Calculated properties

Compound & Case & Method & Remark & Harmonic freq. (intensity-weighted avg.) [1/cm] & Harmonic band position after H → D exchange [1/cm] \\
\hline
Si(100)-(2×1), with one H on each dimer atom & band of the rock of CH3 bonded to C (mixed with the C-C stretch of CH3 bonded to C; rock of CH2 bonded to C and N; the higher in wavenumber of 2 such; 7 modes per cell) at the reacting site after the step Si-H* + Hf(NEt2)4 → Si-Hf(NEt2)3* + HNEt2, 1.2 nm² cell & r2SCAN+rVV10 & the product may have lower forms & 1097 & 903 \\